Computed values

PBEsol+D3 run on Cd3HgS2Se2 (P3m1) (remark: doubtful: the gap is so narrow that the bands may be inverted) finished: electron band mass = 0.05 m_e
r2SCAN+D3(BJ)-ATM run on Hf2TiO6 (C2/m) finished: electron band mass = 1.85 m_e
DFT (r2SCAN) run on MgZn4S4Te (R3m) finished: electron band mass = 0.19 m_e
hybrid DFT (HSE06) run on MgPbCdZnTe4 (P2/m) (remark: doubtful: the gap is so narrow that the bands may be inverted) finished: electron band mass = 0.66 m_e